Relaxed structures from a DFT study of these cases:
- C on O's site with added H near the interface of amorphous Al2O3 on amorphous InGaZnO4
- C on O's site near the interface of amorphous Al2O3 on amorphous InGaZnO4

They can include metastable forms and reference structures, such as a clean host or a free molecule. Learned potentials proposed many of the starting structures, and made any amorphous part.

A periodic cell (Al52CGa20HIn20O157Zn20, charge +5), relaxed in r2SCAN:
271
Lattice="11 0 0 0 11 0 0 0 25.6374" pbc="T T T"
In 2.439 3.855 0.34
O 7.447 9.248 0.329
O 0.364 10.061 0.311
Zn 3.375 0.592 0.695
Zn 6.322 10.685 0.737
In 9.418 9.37 0.823
O 5.947 7.033 0.933
O 5.71 3.064 1.134
Ga 5.564 5.023 1.085
In 10.97 6.201 1.136
In 3.471 7.4 1.085
O 3.747 5.319 1.184
O 1.345 7.795 1.186
O 9.137 4.29 1.252
Zn 10.772 3.135 1.536
O 10.881 1.233 1.634
O 2.875 2.223 1.635
O 3.414 9.838 1.554
Zn 1.536 9.652 1.908
O 9.227 7.262 2.158
O 0.735 4.628 2.299
O 5.913 0.209 2.541
Ga 6.015 2.1 2.621
O 9.034 10.307 2.697
O 6.396 5.179 2.87
Zn 8.189 4.177 2.961
In 6.399 7.322 3.015
O 4.317 7.66 2.989
Ga 10.471 0.404 3.214
O 7.731 2.177 3.249
Ga 2.944 2.086 3.446
C 9.335 7.446 3.43
In 4.352 9.831 3.462
O 0.599 9.809 3.618
O 1.396 6.867 3.769
O 4.743 2.565 3.885
Ga 1.517 4.975 3.942
O 3.031 0.363 4.049
In 7.492 10.736 4.044
O 8.31 7.323 4.157
Ga 0.084 8.029 4.209
O 6.206 9.077 4.321
O 1.783 3.11 4.388
Zn 5.251 4.821 4.516
Zn 3.172 7.133 4.535
O 10.302 1.361 4.75
O 9.091 4.341 4.655
O 3.374 5.231 4.736
Zn 1.955 10.196 5.115
Zn 8.194 2.486 5.165
H 9.716 9.836 5.175
O 3.414 8.858 5.252
Zn 10.787 3.231 5.467
Ga 5.393 2.136 5.621
O 6.435 3.678 5.598
O 6.783 0.907 5.665
O 0.758 4.96 5.736
O 8.952 10.147 5.68
O 5.975 6.406 5.962
O 10.893 8.294 6.007
In 7.924 5.291 6.096
In 2.597 3.998 6.377
In 5.25 8.433 6.397
O 3.857 2.22 6.572
O 9.259 2.582 6.848
Zn 0.24 6.42 6.832
O 1.109 10.644 6.781
In 10.249 0.721 6.961
O 4.75 10.46 7.009
In 9.021 8.468 7.11
O 1.094 2.606 7.164
Zn 2.396 1.064 7.255
O 9.323 6.387 7.294
O 1.746 7.301 7.625
O 7.069 8.78 7.64
In 6.668 10.954 7.697
Zn 5.591 5.464 7.761
Ga 1.073 9.007 7.826
O 3.945 4.455 7.91
O 7.398 4.64 8.022
O 8.637 0.26 8.296
O 6.072 1.918 8.453
Ga 4.372 2.716 8.549
O 4.499 8.209 8.454
In 8.024 2.712 8.565
O 10.381 8.934 8.662
Ga 4.066 10.109 8.736
O 3.374 1.115 8.974
Zn 2.941 7.147 9.046
In 0.362 3.057 9.096
Zn 8.755 5.593 9.146
O 2.277 9.655 9.124
O 0.11 0.959 9.209
O 9.517 3.807 9.642
O 5.807 6.135 9.561
In 6.328 8.181 9.717
O 5.725 10.348 9.698
Zn 1.831 0.269 10.065
O 1.893 3.899 10.052
O 8.263 7.205 10.178
Ga 10.055 7.888 10.23
In 9.489 0.165 10.316
O 0.07 6.435 10.293
O 4.607 3.354 10.379
Zn 6.047 1.218 10.51
O 7.944 1.68 10.502
Ga 4.73 5.201 10.7
O 3.223 6.43 10.755
Ga 2.974 2.916 11.265
O 9.798 9.361 11.302
O 2.115 1.346 11.593
In 1.208 5.304 11.617
In 9.087 2.94 11.767
O 3.303 9.364 11.85
Zn 7.507 6.381 12.006
Ga 4.15 7.553 12.03
O 5.823 8.515 11.953
O 10.084 0.983 12.213
O 5.151 1.224 12.195
O 10.974 3.571 12.257
O 5.392 5.971 12.266
O 8.08 4.628 12.417
Zn 4.863 10.349 12.432
O 2.907 4.218 12.522
Ga 0.804 1.23 12.883
Ga 9.737 8.98 13.105
O 8.225 7.833 13.226
Ga 2.179 9.099 13.3
O 0.455 8.241 13.361
O 3.14 7.337 13.521
Zn 4.305 4.872 13.605
O 0.541 5.554 13.619
Ga 5.938 1.975 13.655
O 7.823 2.151 13.657
Ga 6.595 8.475 13.788
O 1.376 10.736 13.822
O 5.86 3.769 14.003
Al 10.975 3.951 14.07
Al 7.669 4.107 14.064
O 6.152 10.229 14.079
O 0.594 2.272 14.365
Al 0.567 6.958 14.595
O 9.455 10.063 14.555
In 9.258 1.165 14.903
O 9.328 3.786 14.853
O 7.376 5.617 15.05
O 2.988 9.255 15.091
Al 3.523 7.532 15.339
O 5.662 7.649 15.254
O 5.272 1.476 15.351
O 4.046 5.719 15.4
O 10.117 7.279 15.527
Al 1.794 10.454 15.567
O 1.864 6.774 15.729
Al 6.104 10.955 15.694
O 2.967 3.396 15.758
Al 5.751 5.771 15.878
O 0.575 4.229 15.957
Al 8.579 6.534 16.026
Al 9.753 9.019 15.995
Al 1.304 2.49 16.075
Al 2.327 5.047 16.065
O 7.748 0.356 16.253
O 2.145 0.971 16.288
O 8.127 8.3 16.343
Al 4.525 2.793 16.366
O 0.364 9.689 16.382
O 10.442 1.907 16.606
Al 9.762 3.642 16.691
O 5.674 4.142 16.779
O 5.465 9.786 16.841
Al 6.469 8.271 16.954
O 8.899 5.208 17.184
O 8.028 2.86 17.263
O 3.857 7.687 17.28
O 6.606 6.432 17.399
Al 7.229 4.379 17.608
Al 7.825 1.207 17.806
O 2.317 5.24 17.834
O 2.639 10.159 17.77
O 4.201 1.935 17.868
Al 4.105 9.323 17.858
O 1.479 2.588 18.04
Al 2.544 1.037 18.119
Al 0.891 9.581 18.097
Al 2.655 6.881 18.328
O 10.313 3.624 18.525
Al 10.811 1.818 18.613
O 1.251 7.902 18.566
O 10.127 9.123 18.646
O 6.412 0.585 18.693
O 6.727 8.535 18.744
O 0.777 0.223 18.841
O 9.226 0.882 18.822
Al 1.163 4.261 18.791
Al 7.191 6.822 19.152
O 7.412 4.745 19.34
Al 9.403 5.028 19.35
O 8.941 6.807 19.328
Al 4.991 1.54 19.413
Al 10.639 7.492 19.4
O 0.186 5.682 19.531
O 4.524 9.362 19.659
Al 9.411 10.353 19.685
Al 6.335 10.014 19.783
O 3.292 0.892 19.875
O 3.506 6.725 19.877
O 2.154 4.096 20.302
O 0.421 1.975 20.435
O 5.817 2.854 20.422
O 5.971 6.437 20.401
O 7.925 10.164 20.55
Al 0.9 0.239 20.714
Al 6.081 4.668 20.745
Al 4.814 7.786 20.73
O 5.51 0.355 20.932
O 2.009 9.777 20.884
Al 3.688 10.482 20.94
Al 2.979 5.487 21.021
O 9.54 4.694 21.097
O 10.956 7.654 21.128
O 10.359 10.457 21.122
Al 1.395 2.975 21.445
Al 0.059 5.789 21.639
O 6.129 8.768 21.581
Al 6.434 1.703 21.683
O 4.406 4.697 21.788
Al 1.6 8.187 21.79
O 1.807 6.343 21.98
O 3.598 8.178 22.039
Al 7.592 9.512 22.143
O 8.125 2.107 22.193
Al 8.641 3.839 22.272
O 7.063 4.704 22.297
O 2.754 2.379 22.451
O 0.603 4.065 22.505
O 0.938 0.508 22.553
O 3.798 10.844 22.799
Al 4.138 3.337 22.894
Al 10.606 10.233 22.863
O 9.069 9.046 23.018
O 5.544 2.241 23.13
O 7.05 10.959 23.179
Al 2.428 0.846 23.3
O 10.292 6.042 23.278
O 0.784 8.916 23.342
Al 8.326 1.162 23.736
Al 6.613 5.701 23.672
Al 9.431 7.451 23.746
Al 4.133 8.007 23.673
Al 5.31 10.798 23.713
O 9.246 3.796 23.952
O 5.249 6.704 24.015
Al 10.984 4.381 24.089
O 9.874 0.422 24.223
O 7.745 7.001 24.176
O 5.34 9.159 24.401
O 4.043 3.434 24.657
O 2.82 8.051 24.821
O 2.041 0.761 24.975
Al 5.631 2.522 25.018
O 7.501 1.974 25.097
O 6.603 4.566 25.073
Al 6.487 7.929 25.105
Al 1.06 8.482 25.055
O 0.381 2.817 25.25
O 1.025 5.281 25.236
O 5.125 0.736 25.262
O 10.264 7.767 25.314
Al 0.308 0.957 25.445
Ga 8.215 3.664 25.455

A periodic cell (Al52CGa20HIn20O157Zn20, charge +5), relaxed in r2SCAN:
271
Lattice="11 0 0 0 11 0 0 0 25.6374" pbc="T T T"
O 0.532 10.173 0.245
In 2.454 3.839 0.338
O 7.467 9.283 0.264
In 9.453 9.69 0.589
Zn 3.389 0.647 0.672
Zn 6.207 10.579 0.787
O 5.918 7.079 0.914
In 3.623 7.494 0.962
O 5.662 3.011 1.126
Ga 5.5 4.959 1.095
O 3.718 5.366 1.117
O 1.53 7.968 1.153
O 8.925 4.221 1.304
H 8.974 5.198 1.319
In 0.396 6.329 1.428
O 3.555 9.892 1.48
O 10.806 1.189 1.609
Zn 10.794 3.075 1.627
O 2.823 2.233 1.657
Zn 1.652 9.791 1.919
O 9.378 6.729 2.164
O 0.75 4.5 2.365
O 5.959 0.132 2.599
Ga 5.998 2.025 2.63
O 9.002 10.265 2.585
O 6.263 5.165 2.876
In 6.291 7.283 3.027
O 4.231 7.671 2.956
Ga 10.418 0.314 3.202
O 7.714 2.234 3.179
Zn 7.961 4.179 3.153
C 9.332 7.304 3.311
Ga 2.914 2.043 3.472
In 4.333 9.828 3.491
O 1.228 6.788 3.617
O 0.587 9.784 3.56
O 2.881 0.271 3.92
O 4.712 2.443 3.893
O 8.243 7.38 3.946
Ga 1.483 4.884 4.024
In 7.549 10.521 4.112
Ga 10.972 8.075 4.164
Zn 3.019 7.139 4.433
O 6.127 8.985 4.352
O 1.787 3.034 4.473
O 10.255 1.37 4.659
O 9.047 4.372 4.696
Zn 5.185 4.86 4.692
O 3.292 5.246 4.751
Zn 8.134 2.402 5.113
O 3.344 8.818 5.238
Zn 1.898 10.168 5.151
O 6.777 0.876 5.588
Ga 5.344 2.047 5.649
Zn 10.708 3.208 5.588
O 6.379 3.619 5.614
O 8.851 10.08 5.701
O 0.736 4.895 5.779
O 5.968 6.326 6.002
O 10.94 8.188 5.96
In 7.901 5.175 6.228
In 2.559 3.889 6.428
In 5.248 8.366 6.368
O 3.792 2.076 6.591
In 10.057 0.536 6.683
O 9.199 2.518 6.772
O 1.015 10.618 6.798
Zn 0.242 6.373 6.858
O 4.843 10.424 6.914
In 9.026 8.4 6.952
O 1.035 2.555 7.255
O 9.326 6.331 7.31
Zn 2.242 1.01 7.461
O 7.092 8.698 7.621
In 6.794 10.864 7.609
O 1.692 7.271 7.691
O 3.989 4.341 7.847
Ga 1.026 8.986 7.849
Zn 5.594 5.403 7.898
O 7.416 4.604 8.174
O 8.716 0.351 8.347
O 6.123 1.822 8.385
O 4.525 8.209 8.384
Ga 4.427 2.617 8.512
In 8.059 2.623 8.578
O 10.31 8.889 8.613
Ga 4.124 10.139 8.627
O 3.422 1.022 9.031
Zn 2.967 7.278 9.056
O 2.349 9.572 9.06
Zn 8.963 5.521 9.226
In 0.412 2.815 9.252
O 0.339 0.774 9.607
O 5.77 10.309 9.632
O 9.565 3.645 9.654
O 5.595 6.131 9.658
In 6.304 8.146 9.664
O 1.921 3.855 10.053
O 8.16 7.178 10.174
Ga 9.928 7.895 10.171
O 4.66 3.289 10.306
O 10.783 6.315 10.271
In 9.538 0.175 10.409
Zn 2.068 10.937 10.422
Zn 6.066 1.133 10.482
O 7.956 1.611 10.586
Ga 4.551 5.148 10.833
O 3.071 6.543 10.786
Ga 3.059 2.847 11.214
O 9.789 9.336 11.313
In 1.199 5.316 11.506
O 2.201 1.353 11.725
In 9.057 2.953 11.798
O 3.137 9.55 11.816
Zn 7.407 6.356 11.947
Ga 4.103 7.584 12.015
O 5.694 8.609 11.957
O 5.161 1.255 12.18
O 10.938 3.662 12.214
O 3.188 4.352 12.256
O 5.357 6.055 12.299
O 8.034 4.637 12.407
O 10.054 1.03 12.474
Zn 4.798 10.401 12.455
Ga 0.846 1.277 12.958
Ga 9.702 8.895 13.103
O 8.152 7.815 13.181
O 0.456 8.23 13.333
Ga 2.14 9.17 13.343
O 3.144 7.473 13.536
Ga 5.933 2.012 13.647
O 0.799 5.54 13.607
O 7.81 2.21 13.706
Zn 4.33 4.911 13.659
Ga 6.544 8.497 13.747
O 1.306 10.765 13.918
O 5.857 3.797 14.026
Al 0.021 4.019 14.02
Al 7.676 4.14 14.075
O 6.135 10.26 14.064
O 0.865 2.487 14.298
O 9.434 9.978 14.548
Al 0.635 6.957 14.566
In 9.25 1.076 14.793
O 9.387 3.922 14.802
O 7.37 5.632 15.076
O 3.022 9.334 15.116
O 5.272 1.505 15.348
O 5.682 7.696 15.268
O 4.06 5.787 15.394
Al 3.551 7.606 15.355
O 10.145 7.249 15.458
Al 1.813 10.494 15.64
Al 6.101 10.981 15.675
O 3.007 3.463 15.756
O 1.889 6.843 15.76
Al 5.759 5.815 15.911
Al 1.337 2.555 16.049
Al 8.619 6.516 16.007
Al 9.792 8.984 15.987
O 0.597 4.294 16.051
Al 2.359 5.105 16.072
O 7.757 0.345 16.216
O 2.168 1.037 16.296
O 10.449 1.921 16.442
Al 4.549 2.836 16.36
O 8.187 8.265 16.387
O 0.375 9.695 16.408
Al 9.774 3.644 16.644
O 5.679 4.182 16.797
O 5.489 9.821 16.845
Al 6.505 8.303 16.947
O 8.029 2.87 17.19
O 8.902 5.217 17.201
O 3.882 7.733 17.282
O 6.592 6.468 17.427
Al 7.247 4.382 17.607
Al 7.858 1.221 17.747
O 2.648 10.215 17.747
O 2.437 5.257 17.837
Al 4.115 9.369 17.843
O 4.217 1.988 17.867
O 1.466 2.613 18.049
Al 2.566 1.093 18.117
Al 0.908 9.614 18.122
Al 2.68 6.916 18.319
O 10.262 3.568 18.516
O 1.323 7.975 18.616
O 6.442 0.632 18.669
Al 10.824 1.84 18.66
Al 1.135 4.33 18.669
O 6.746 8.584 18.738
O 10.152 9.124 18.656
O 9.247 0.875 18.781
O 0.788 0.253 18.873
O 0.117 5.752 19.116
Al 7.199 6.872 19.146
O 7.449 4.723 19.346
Al 9.422 5.072 19.283
Al 5.016 1.573 19.396
O 8.919 6.848 19.392
Al 10.657 7.483 19.356
O 4.543 9.396 19.643
Al 6.353 10.073 19.733
Al 9.418 10.354 19.67
O 3.325 0.921 19.858
O 3.509 6.758 19.883
O 1.99 4.222 20.299
O 5.844 2.867 20.419
O 5.974 6.446 20.369
O 0.391 1.986 20.488
O 7.928 10.176 20.539
Al 0.887 0.261 20.745
Al 6.109 4.683 20.715
Al 4.835 7.81 20.696
O 5.536 0.369 20.915
O 2.012 9.827 20.898
Al 3.702 10.508 20.924
Al 2.979 5.512 21.003
O 9.686 4.76 21.082
O 0.033 7.564 21.091
O 10.355 10.446 21.125
Al 1.335 3.057 21.451
O 6.136 8.742 21.615
Al 6.462 1.716 21.671
O 4.407 4.692 21.736
Al 0.108 5.828 21.81
Al 1.647 8.2 21.77
O 3.611 8.237 21.986
O 1.87 6.352 22.056
Al 7.6 9.502 22.121
O 8.163 2.143 22.194
Al 8.705 3.888 22.223
O 7.113 4.739 22.262
O 2.739 2.41 22.368
O 0.901 0.51 22.612
O 0.619 4.091 22.631
O 3.8 10.887 22.787
Al 4.134 3.342 22.85
Al 10.606 10.203 22.86
O 9.069 9.036 23.025
O 5.548 2.255 23.108
O 7.054 10.974 23.135
Al 2.429 0.902 23.264
O 0.79 8.905 23.308
O 10.341 6.101 23.402
Al 4.179 8.025 23.599
Al 8.315 1.149 23.713
Al 6.646 5.71 23.656
Al 5.318 10.805 23.691
O 9.22 3.893 23.949
Al 9.461 7.496 23.87
O 5.287 6.724 23.959
Al 10.966 4.434 24.204
O 7.787 6.973 24.237
O 9.825 0.362 24.296
O 5.357 9.169 24.38
O 4.024 3.423 24.621
O 2.856 8.076 24.725
O 2.092 0.999 24.948
Al 5.593 2.495 25
Al 1.115 8.556 25.038
O 7.484 1.96 25.063
O 6.556 4.572 25.067
Al 6.52 7.948 25.088
O 5.133 0.724 25.243
O 0.255 2.863 25.304
Al 0.354 1.019 25.439
Ga 8.135 3.633 25.369
O 1.025 5.3 25.367
O 10.315 7.928 25.385

A periodic cell (Al52CGa20HIn20O157Zn20, charge +5), relaxed in r2SCAN:
271
Lattice="11 0 0 0 11 0 0 0 25.6374" pbc="T T T"
O 7.435 9.243 0.307
O 0.469 10.106 0.284
In 2.429 3.845 0.356
In 9.415 9.648 0.571
Zn 3.387 0.602 0.707
Zn 6.214 10.583 0.793
O 5.912 7.046 0.93
In 3.514 7.404 1.044
O 5.652 3.033 1.127
Ga 5.535 4.99 1.085
O 3.736 5.318 1.156
In 0.076 6.237 1.232
O 1.404 7.832 1.175
O 9.134 4.203 1.257
Zn 10.782 3.125 1.544
O 3.492 9.841 1.528
O 10.833 1.216 1.606
O 2.876 2.211 1.668
Zn 1.599 9.663 1.915
O 0.824 4.559 2.278
O 9.254 6.839 2.269
H 8.262 1.854 2.45
O 5.963 0.167 2.603
Ga 5.867 2.036 2.603
O 8.963 10.384 2.555
Zn 8.212 4.47 2.933
O 6.333 5.165 2.872
In 6.321 7.281 3.027
O 4.246 7.642 2.991
O 7.685 2.346 3.052
Ga 10.47 0.311 3.185
C 9.309 7.373 3.428
Ga 2.901 2.046 3.486
In 4.319 9.81 3.5
O 0.589 9.791 3.581
O 1.287 6.822 3.718
O 4.709 2.488 3.931
O 2.928 0.292 3.986
Ga 1.498 4.926 3.967
O 8.242 7.447 4.113
Ga 0.019 8.058 4.21
In 7.571 10.46 4.151
O 6.117 8.989 4.344
O 1.741 3.049 4.434
Zn 3.063 7.12 4.511
O 10.163 1.389 4.612
O 9.024 4.353 4.646
Zn 5.227 4.825 4.63
O 3.331 5.21 4.734
Zn 8.172 2.486 5.095
Zn 1.924 10.171 5.17
O 3.368 8.822 5.275
O 6.849 0.923 5.515
Zn 10.766 3.207 5.569
O 6.427 3.61 5.587
Ga 5.383 2.047 5.691
O 0.753 4.911 5.747
O 8.857 10.076 5.743
O 5.972 6.325 5.997
O 10.98 8.23 6.011
In 7.906 5.202 6.193
In 2.583 3.914 6.396
In 5.274 8.365 6.377
O 3.795 2.09 6.571
In 10.064 0.56 6.67
O 9.254 2.552 6.773
O 1.016 10.649 6.791
Zn 0.276 6.368 6.853
O 4.899 10.443 6.891
In 9.046 8.39 6.974
O 1.065 2.579 7.236
O 9.352 6.323 7.285
Zn 2.254 1.028 7.45
O 7.111 8.696 7.633
In 6.833 10.87 7.601
O 1.717 7.264 7.698
O 4.001 4.35 7.84
Ga 1.03 8.983 7.818
Zn 5.605 5.411 7.888
O 7.432 4.627 8.149
O 8.733 0.376 8.338
O 6.136 1.856 8.265
O 4.545 8.239 8.392
Ga 4.44 2.629 8.495
In 8.065 2.645 8.556
O 10.328 8.892 8.627
Ga 4.148 10.167 8.604
O 3.445 1.031 9.015
O 2.364 9.593 9.018
Zn 2.988 7.3 9.061
In 0.416 2.827 9.225
Zn 8.975 5.528 9.209
O 0.344 0.786 9.585
O 9.572 3.652 9.649
O 5.794 10.344 9.618
O 5.594 6.139 9.65
In 6.314 8.156 9.675
O 1.935 3.841 10.046
O 8.168 7.176 10.173
Ga 9.94 7.894 10.178
O 4.683 3.274 10.297
O 10.785 6.307 10.266
In 9.543 0.184 10.392
Zn 2.064 10.938 10.394
Zn 6.068 1.136 10.499
O 7.942 1.63 10.557
Ga 4.558 5.143 10.825
O 3.075 6.535 10.78
Ga 3.074 2.828 11.204
O 9.772 9.343 11.304
In 1.201 5.295 11.494
O 2.204 1.338 11.715
In 9.061 2.952 11.783
O 3.128 9.536 11.804
Zn 7.415 6.354 11.946
O 5.688 8.613 11.948
Ga 4.1 7.579 12.007
O 5.138 1.251 12.185
O 10.954 3.627 12.213
O 3.199 4.338 12.245
O 5.36 6.053 12.294
O 10.044 1.02 12.436
O 8.039 4.631 12.403
Zn 4.777 10.397 12.459
Ga 0.833 1.268 12.933
Ga 9.689 8.911 13.094
O 8.141 7.823 13.18
O 0.44 8.229 13.314
Ga 2.129 9.16 13.331
O 3.139 7.464 13.527
O 0.771 5.531 13.579
Ga 5.915 2.001 13.653
O 7.793 2.191 13.693
Zn 4.325 4.915 13.654
Ga 6.529 8.493 13.748
O 1.293 10.754 13.903
O 5.847 3.79 14.016
Al 0.021 3.999 14.025
Al 7.665 4.125 14.064
O 6.112 10.252 14.071
O 0.825 2.439 14.309
Al 0.613 6.949 14.538
O 9.424 9.995 14.541
In 9.237 1.096 14.809
O 9.37 3.876 14.791
O 7.359 5.621 15.064
O 3 9.321 15.112
O 5.67 7.684 15.268
O 5.257 1.498 15.354
O 4.04 5.775 15.398
O 10.126 7.248 15.431
Al 3.528 7.594 15.352
Al 1.789 10.481 15.627
O 1.865 6.831 15.733
Al 6.086 10.973 15.685
O 2.988 3.455 15.773
Al 5.746 5.807 15.902
O 0.576 4.283 15.989
Al 8.604 6.517 15.991
Al 9.776 8.982 15.966
Al 1.33 2.539 16.055
Al 2.32 5.097 16.07
O 7.742 0.351 16.224
O 2.155 1.013 16.301
Al 4.533 2.825 16.371
O 8.175 8.265 16.379
O 0.354 9.683 16.409
O 10.447 1.921 16.485
Al 9.775 3.654 16.637
O 5.671 4.172 16.79
O 5.477 9.804 16.852
Al 6.501 8.293 16.956
O 8.033 2.872 17.211
O 8.906 5.218 17.175
O 3.85 7.717 17.283
O 6.587 6.457 17.419
Al 7.242 4.388 17.594
Al 7.839 1.22 17.763
O 2.327 5.271 17.838
O 2.629 10.182 17.764
O 4.206 1.967 17.873
Al 4.104 9.35 17.853
O 1.466 2.606 18.042
Al 2.55 1.068 18.123
Al 0.882 9.593 18.125
Al 2.662 6.907 18.335
O 10.299 3.616 18.507
Al 10.818 1.836 18.626
O 1.26 7.921 18.596
O 6.43 0.612 18.681
O 6.747 8.56 18.749
O 10.135 9.131 18.687
O 9.236 0.892 18.793
Al 1.156 4.288 18.769
O 0.775 0.242 18.862
Al 7.197 6.84 19.148
O 7.426 4.735 19.334
Al 9.402 5.029 19.345
O 8.94 6.81 19.342
Al 5.005 1.558 19.406
Al 10.636 7.497 19.412
O 0.175 5.691 19.507
O 4.53 9.376 19.652
Al 9.407 10.374 19.688
Al 6.343 10.042 19.764
O 3.307 0.905 19.866
O 3.524 6.735 19.875
O 2.142 4.119 20.29
O 5.83 2.859 20.427
O 5.986 6.441 20.4
O 0.412 1.989 20.459
O 7.922 10.185 20.557
Al 0.884 0.258 20.739
Al 6.096 4.672 20.739
Al 4.828 7.795 20.721
O 5.519 0.361 20.922
O 2.003 9.808 20.903
Al 3.694 10.495 20.933
Al 2.989 5.495 21.011
O 9.557 4.698 21.102
O 10.961 7.656 21.138
O 10.343 10.476 21.138
Al 1.391 3.01 21.443
O 6.131 8.762 21.595
Al 6.44 1.703 21.683
Al 0.062 5.805 21.659
O 4.41 4.696 21.779
Al 1.611 8.193 21.79
O 1.819 6.351 21.974
O 3.601 8.194 22.02
Al 7.592 9.51 22.141
O 8.135 2.1 22.208
Al 8.653 3.836 22.272
O 7.071 4.696 22.298
O 2.752 2.378 22.418
O 0.617 4.09 22.527
O 0.903 0.51 22.607
O 3.802 10.853 22.792
Al 4.133 3.336 22.885
Al 10.603 10.203 22.867
O 9.064 9.04 23.036
O 5.542 2.237 23.128
O 7.046 10.953 23.18
Al 2.431 0.858 23.287
O 10.306 6.064 23.305
O 0.786 8.905 23.342
Al 4.142 8.001 23.649
Al 6.619 5.688 23.675
Al 5.308 10.789 23.717
Al 8.304 1.152 23.751
Al 9.436 7.454 23.803
O 9.254 3.808 23.952
O 5.258 6.699 23.998
Al 10.986 4.415 24.11
O 7.752 6.98 24.197
O 9.823 0.353 24.317
O 5.335 9.15 24.398
O 4.029 3.423 24.647
O 2.83 8.046 24.789
O 2.096 0.839 24.97
Al 5.615 2.505 25.013
O 7.494 1.978 25.103
O 6.593 4.56 25.087
Al 6.487 7.918 25.099
Al 1.08 8.492 25.059
O 0.394 2.831 25.245
O 5.133 0.719 25.267
O 1.017 5.305 25.268
Al 0.37 0.987 25.449
Ga 8.213 3.665 25.444
O 10.258 7.845 25.361
